clean (100) surface of TiN, reaction MoF6 → MoF6* (between the inhibitors) at a full inhibitor layer of bis(dimethylamino)dimethylsilane (bound by SiMe2(NMe2)2 → SiC4H12N* + C2H6N*; 1.1 per nm²), less one molecule per cell,, 1.78 nm² supercell by r²SCAN+rVV10 (remark: not checked against measurements) -> E(adsorbed products) − E(separated reactants) -5.36 eV
gas-phase reaction CoHBr → Co + HBr by transition-state theory on CCSD(T)//PBE0-D3(BJ) (remark: not checked against measurements; the program warned about an electronic state) -> log10 of the first-order rate coefficient at the high-pressure limit, in s⁻¹, at 200 °C -12.3, log10 of the first-order rate coefficient at the high-pressure limit, in s⁻¹, at 300 °C -7.8, log10 of the first-order rate coefficient at the high-pressure limit, in s⁻¹, at 400 °C -4.7
clean Cu(111) surface, Cl atom (in Al2Cl5; bonded to Al, and to Cu of the surface; one of 2 alike) of reacted Al2Cl6 (split into Al2Cl5 (on Cu) and Cl (on Cu)), adsorbed at an areal density of 1.14/nm² by RPBE ΔSCF on r²SCAN+rVV10 geometries (remark: its lab check passed, but had no case like this; other products may be lower) -> binding energy E_b of the chlorine 2p3/2 level with respect to the Fermi energy after calibration to one experimental line 198.54 eV
cyclo[CH(Si)CHCHCHCH] adsorbed on Si-terminated tetragonal MoSi2(112) by RPBE//rev-vdW-DF2 (remark: the same calculation in rev-vdW-DF2 missed its lab check) -> energy of formation from SiH4(g), CH4(g) and H2(g) 6.45 eV
Ge–Ge bond scission by HF2⁻ in water for the germanium model cluster GeH(GeH3)F–GeH3, adduct-free direct alternative to the lowest reaction path identified, at 1 M etchant with 3 more explicit waters by ωB97M-V/C-PCM//B3LYP-D4 (remark: this method missed its lab check; rough, as a constrained structure stands in for a saddle; ωB97M-V's barriers for Ge and SiGe are far above those from measured etch rates) -> Δ‡G at 25 °C (greatest increase from the reactants or any preceding local minimum) 149.5 kJ mol⁻¹
InP, point defect Al_In, charge state q = 0 by r²SCAN + T-matrix and Boltzmann transport (remark: this method missed its lab check) -> defect density required to reduce the lattice thermal conductivity by 10% at 300 K 7.8e+18 per cm³, defect density required to reduce the lattice thermal conductivity by 50% at 300 K 1.1e+20 per cm³
hydrolysis of the Ge–Ge bond in the SiGe cluster model Ge(GeH3)(SiH3)(OH)-GeH3 in aqueous solution, 3 additional explicit water molecules, pure water, direct pathway without an adduct by ωB97M-V/SMD//B3LYP-D4 (remark: this method missed its lab check) -> ΔE_elec of the reactant complex vs. separated reactants -35.2 kJ mol⁻¹, electronic energy of the transition state relative to the separated reactants (Ge-O forms, Ge-Ge breaks and H transfer) 100.5 kJ/mol, ΔE_elec of the product complex vs. separated reactants -21.6 kJ mol⁻¹
α-As2Te3, point defect B_As, 4i lattice site, nearest-neighbour shell of 6 Te atoms, mean separation 2.88 Å by r²SCAN+rVV10 (remark: this charge state isn't settled) -> shortest B–Te bond length, q = 0 2.26 angstrom, off-center distance of the B dopant, charge state 0 1.09 angstrom